First-principles data

## RbHf₂N₃ in I4/mmm, no. 139
a calculation of effective masses (r²SCAN on HSE06's structure, without spin-orbit coupling) results
mh* along the lightest direction: 0.44 m_e
effective hole mass mh* along the direction of largest mass: 1.53 m_e
VB1–VB2 splitting at the VBM: 0.00 eV
closest approach in energy of the next band to the lowest conduction band in the vicinity of the CBM: 2.11 eV
minimum splitting between the top two valence bands near the VBM: 0.00 eV

## YAgSe₂ in P3m1, no. 156
a calculation of effective masses (r²SCAN on HSE06's structure, without spin-orbit coupling) results
mh* along the lightest direction: 0.50 m_e
effective hole mass mh* along the direction of largest mass: 1.19 m_e
VB1–VB2 splitting at the VBM: 0.00 eV
closest approach in energy of the next band to the lowest conduction band in the vicinity of the CBM: 0.68 eV
minimum splitting between the top two valence bands near the VBM: 0.00 eV

## vacancy-ordered double perovskite Cs2PdBr6 in Fm-3m
a calculation of effective masses (r²SCAN on HSE06+D3's structure, without spin-orbit coupling) results
mh* along the lightest direction: 1.64 m_e
effective hole mass mh* along the direction of largest mass: 1.64 m_e
VB1–VB2 splitting at the VBM: 0.00 eV
closest approach in energy of the next band to the lowest conduction band in the vicinity of the CBM: 0.85 eV
minimum splitting between the top two valence bands near the VBM: 0.00 eV
m*_max (electrons and holes, all directions, r²SCAN): 1.64 m_e

## BaSr₄CaO₆ in P3m1, no. 156
a calculation of effective masses (r²SCAN on HSE06's structure, without spin-orbit coupling) results
mh* along the lightest direction: 2.25 m_e
effective hole mass mh* along the direction of largest mass: 3.13 m_e
VB1–VB2 splitting at the VBM: 0.04 eV
closest approach in energy of the next band to the lowest conduction band in the vicinity of the CBM: 0.77 eV
minimum splitting between the top two valence bands near the VBM: 0.00 eV

## Tl2HgSiS4 in I-42m
a calculation of effective masses (r²SCAN on HSE06's structure, without spin-orbit coupling) results
mh* along the lightest direction: 1.26 m_e
effective hole mass mh* along the direction of largest mass: 1.88 m_e
VB1–VB2 splitting at the VBM: 0.27 eV
closest approach in energy of the next band to the lowest conduction band in the vicinity of the CBM: 1.49 eV
minimum splitting between the top two valence bands near the VBM: 0.20 eV
energy of the lowest opposite-spin conduction state above the conduction band minimum: 0.00 eV

## ordered LiMg₀.₅Cd₀.₅Sb in P4̄m2, no. 115
a calculation of effective masses (r²SCAN on HSE06's structure, without spin-orbit coupling) results
mh* along the lightest direction: 0.37 m_e
effective hole mass mh* along the direction of largest mass: 0.42 m_e
VB1–VB2 splitting at the VBM: 0.00 eV
closest approach in energy of the next band to the lowest conduction band in the vicinity of the CBM: 0.00 eV
minimum splitting between the top two valence bands near the VBM: 0.00 eV
larger of mean me* and mean mh* at the r²SCAN level: 0.38 m_e

## ordered Sr₀.₅Ca₀.₅O in I4₁/amd, no. 141
a calculation of effective masses (r²SCAN on HSE06's structure, without spin-orbit coupling) results
mh* along the lightest direction: 1.10 m_e
effective hole mass mh* along the direction of largest mass: 4.28 m_e
VB1–VB2 splitting at the VBM: 0.00 eV
closest approach in energy of the next band to the lowest conduction band in the vicinity of the CBM: 0.00 eV
minimum splitting between the top two valence bands near the VBM: 0.00 eV
energy of the lowest opposite-spin conduction state above the conduction band minimum: 0.00 eV

## Ba2CdWO6 in C2/m
a calculation of effective masses (r²SCAN on HSE06's structure, without spin-orbit coupling) results
mh* along the lightest direction: 0.91 m_e
effective hole mass mh* along the direction of largest mass: 1.08 m_e
VB1–VB2 splitting at the VBM: 0.30 eV
closest approach in energy of the next band to the lowest conduction band in the vicinity of the CBM: 0.39 eV
minimum splitting between the top two valence bands near the VBM: 0.00 eV

## Ba2BiScO6 in Fm-3m
a calculation of effective masses (r²SCAN on HSE06's structure, without spin-orbit coupling) results
mh* along the lightest direction: 2.02 m_e
effective hole mass mh* along the direction of largest mass: 2.02 m_e
VB1–VB2 splitting at the VBM: 0.00 eV
closest approach in energy of the next band to the lowest conduction band in the vicinity of the CBM: 2.95 eV
minimum splitting between the top two valence bands near the VBM: 0.00 eV

## RbCaSb in P4/nmm, no. 129
a calculation of effective masses (r²SCAN on HSE06's structure, without spin-orbit coupling) results
mh* along the lightest direction: 2.15 m_e
effective hole mass mh* along the direction of largest mass: 31.09 m_e
VB1–VB2 splitting at the VBM: 0.25 eV
closest approach in energy of the next band to the lowest conduction band in the vicinity of the CBM: 0.00 eV
minimum splitting between the top two valence bands near the VBM: 0.02 eV
larger of mean me* and mean mh* at the r²SCAN level: 3.12 m_e

## Sr2HgWO6 in Fm-3m
a calculation of effective masses (r²SCAN on HSE06's structure, without spin-orbit coupling) results
mh* along the lightest direction: 0.60 m_e
effective hole mass mh* along the direction of largest mass: 0.60 m_e
VB1–VB2 splitting at the VBM: 0.00 eV
closest approach in energy of the next band to the lowest conduction band in the vicinity of the CBM: 0.04 eV
minimum splitting between the top two valence bands near the VBM: 0.00 eV

## GeSbAsO₆ in P312, no. 149
a calculation of effective masses (r²SCAN on HSE06's structure, without spin-orbit coupling) results
mh* along the lightest direction: 0.39 m_e
effective hole mass mh* along the direction of largest mass: 0.64 m_e
VB1–VB2 splitting at the VBM: 2.37 eV
closest approach in energy of the next band to the lowest conduction band in the vicinity of the CBM: 0.74 eV
minimum splitting between the top two valence bands near the VBM: 2.19 eV

## PtGeS in P213
a calculation of effective masses (r²SCAN on HSE06's structure, without spin-orbit coupling) results
mh* along the lightest direction: 0.36 m_e
effective hole mass mh* along the direction of largest mass: 0.36 m_e
VB1–VB2 splitting at the VBM: 0.55 eV
closest approach in energy of the next band to the lowest conduction band in the vicinity of the CBM: 0.04 eV
minimum splitting between the top two valence bands near the VBM: 0.18 eV

## SrSc₂S₄ in Cmcm, no. 63
a calculation of effective masses (r²SCAN on HSE06's structure, without spin-orbit coupling) results
mh* along the lightest direction: 0.67 m_e
effective hole mass mh* along the direction of largest mass: 1.47 m_e
VB1–VB2 splitting at the VBM: 0.03 eV
closest approach in energy of the next band to the lowest conduction band in the vicinity of the CBM: 0.13 eV
minimum splitting between the top two valence bands near the VBM: 0.00 eV
larger of mean me* and mean mh* at the r²SCAN level: 1.04 m_e

## ZrGeTe3Se in P21/m
r2SCAN meta-GGA results
mh* along the lightest direction: 0.18 m_e
effective hole mass mh* along the direction of largest mass: 17.86 m_e
DOS effective mass md* for holes: 1.19 m_e
VB1–VB2 splitting at the VBM: 0.72 eV
minimum splitting between the top two valence bands near the VBM: 0.46 eV
energy separation between the VBM and the opposite-spin valence band edge: 0.00 eV

## YZn₂SbO₆ in R3, no. 146
a calculation of effective masses (r²SCAN on HSE06's structure, without spin-orbit coupling) results
mh* along the lightest direction: 6.07 m_e
effective hole mass mh* along the direction of largest mass: 6.38 m_e
VB1–VB2 splitting at the VBM: 0.03 eV
closest approach in energy of the next band to the lowest conduction band in the vicinity of the CBM: 3.42 eV
minimum splitting between the top two valence bands near the VBM: 0.00 eV

## CaCu₂O₂ in I4₁/amd, no. 141
a calculation of effective masses (r²SCAN on HSE06's structure, without spin-orbit coupling) results
mh* along the lightest direction: 1.34 m_e
effective hole mass mh* along the direction of largest mass: 4.52 m_e
VB1–VB2 splitting at the VBM: 0.00 eV
closest approach in energy of the next band to the lowest conduction band in the vicinity of the CBM: 0.23 eV
minimum splitting between the top two valence bands near the VBM: 0.00 eV

## Na₂Ca₃AuSb₃ in Amm2, no. 38
a calculation of effective masses (r²SCAN on HSE06's structure, without spin-orbit coupling) results
mh* along the lightest direction: 0.13 m_e
effective hole mass mh* along the direction of largest mass: 1.53 m_e
VB1–VB2 splitting at the VBM: 0.16 eV
closest approach in energy of the next band to the lowest conduction band in the vicinity of the CBM: 0.33 eV
minimum splitting between the top two valence bands near the VBM: 0.08 eV
larger of mean me* and mean mh* at the r²SCAN level: 0.32 m_e

## ordered InTe₀.₅Se₀.₅ in P6₃mc, no. 186
a calculation of effective masses (r²SCAN on HSE06's structure, without spin-orbit coupling) results
mh* along the lightest direction: 0.20 m_e
effective hole mass mh* along the direction of largest mass: 2.413 m_e
VB1–VB2 splitting at the VBM: 0.37 eV
heavier-carrier mean m*: 0.51 m_e

## AlBr3 in R-3
a calculation of effective masses (r²SCAN on HSE06+D3's structure, without spin-orbit coupling) results
mh* along the lightest direction: 2.32 m_e
effective hole mass mh* along the direction of largest mass: 3.93 m_e
VB1–VB2 splitting at the VBM: 0.06 eV
closest approach in energy of the next band to the lowest conduction band in the vicinity of the CBM: 0.92 eV
minimum splitting between the top two valence bands near the VBM: 0.00 eV
larger of mean me* and mean mh* at the r²SCAN level: 2.69 m_e

## CdSc₂S₄ thiospinel
a calculation of effective masses (r²SCAN on HSE06's structure, without spin-orbit coupling) results
mh* along the lightest direction: 0.89 m_e
effective hole mass mh* along the direction of largest mass: 0.89 m_e
VB1–VB2 splitting at the VBM: 0.00 eV
closest approach in energy of the next band to the lowest conduction band in the vicinity of the CBM: 0.63 eV
minimum splitting between the top two valence bands near the VBM: 0.00 eV
larger of mean me* and mean mh* at the r²SCAN level: 0.89 m_e

## KSbI₄ in C2/m, no. 12
a calculation of effective masses (r²SCAN on HSE06+D3's structure, without spin-orbit coupling) results
mh* along the lightest direction: 0.33 m_e
effective hole mass mh* along the direction of largest mass: 2.86 m_e
VB1–VB2 splitting at the VBM: 0.62 eV
closest approach in energy of the next band to the lowest conduction band in the vicinity of the CBM: 0.29 eV
minimum splitting between the top two valence bands near the VBM: 0.40 eV
energy of the lowest opposite-spin conduction state above the conduction band minimum: 0.00 eV

## Ba₂BiAlO₆ in Fm3̄m, no. 225
a calculation of effective masses (r²SCAN on HSE06's structure, without spin-orbit coupling) results
mh* along the lightest direction: 1.85 m_e
effective hole mass mh* along the direction of largest mass: 1.85 m_e
VB1–VB2 splitting at the VBM: 0.00 eV
closest approach in energy of the next band to the lowest conduction band in the vicinity of the CBM: 5.00 eV
minimum splitting between the top two valence bands near the VBM: 0.00 eV

## strontium germanate in Pm3̄m, no. 221
a calculation of effective masses (r²SCAN on HSE06's structure, without spin-orbit coupling) results
mh* along the lightest direction: 1.71 m_e
effective hole mass mh* along the direction of largest mass: 1.71 m_e
VB1–VB2 splitting at the VBM: 0.00 eV
closest approach in energy of the next band to the lowest conduction band in the vicinity of the CBM: 5.00 eV
minimum splitting between the top two valence bands near the VBM: 0.00 eV